First-principles data

SrGe2As2, Vac_Ge^0 defect in a sheet, 35-atom cell by HSEsol → computed largest eigenvalue gap in the neighborhood of the Fermi level 0.581 eV
K2Ca2AsP [No. 99] by HSE06 hybrid DFT → computed E_gap 2.21 eV
Rb3MnH5 [No. 140], Vac_H^0 defect (1-fold site), 36-atom cell, from the pure elements by r²SCAN+rVV10 (remark: not the ground state; doubtful: it includes the strain energy of another functional's geometry) → E_f 1.32 eV
YNiAl4Ge2 (11-20) [No. 166], 4.1 Å film by SevenNet-0 (machine-learned potential) → surface formation energy 1.00 J m-2
Hf4MoWPb2 [P4/mmm] by DFT (PBEsol) → electronic density of states near the Fermi level (within about 0.4 eV) 0.513 states/eV per atom, Hf2MoPb–Hf2WPb mixing energy (P4/mmm endmembers as reference) -0.254 meV atom⁻¹
GdAgSi [P-62m] by MACE-MPA-0 (machine-learned potential) → C44 63.58 GPa, Poisson's ratio (Voigt–Reuss–Hill average) 0.246, polycrystalline longitudinal sound velocity 4.348 km s⁻¹, vt (polycrystal) 2.523 km s⁻¹, elastic Debye temperature θD 303.5 K
Y5NiPb3 [No. 193] by TASK → electronic density of states near the Fermi level (within about 0.4 eV) 0.559 states/eV per atom
Sn2Ge2STe3 [No. 6], S_Te^0 defect (next to 2 Ge and 1 Sn), 32-atom cell, from the pure elements by r²SCAN+rVV10 → E_f -0.39 eV
Ba2YS3 (11-20) [No. 164], 12.5 Å film by HISS (remark: doubtful: it includes the strain energy of another functional's geometry) → surface formation energy 0.78 J m-2
Zr4MoIn3 [P4/mmm], neutral Mo interstitial, 32-atom cell, from the pure elements by DFT-LDA (remark: doubtful: it includes the strain energy of another functional's geometry) → E_f 1.93 eV
RuNiCuAl3 [P3m1], neutral Ru vacancy, 36-atom cell by r2SCAN meta-GGA → mean outward displacement of first-shell atoms from the defect site -0.015 Å, displacement d_max of the most displaced host atom 0.069 Å
HfPtS4 [No. 164], Vac_S^0 defect (next to 3 Hf), 24-atom cell by HSE06+D3(BJ) (remark: doubtful: a hybrid seldom loses a moment, so this one has probably kept a false state from its start) → computed largest eigenvalue gap in the neighborhood of the Fermi level 1.219 eV, computed highest occupied to lowest unoccupied eigenvalue gap 0.031 eV, M_tot per cell 0.000 μB, max. atomic spin moment ms 0.003 μB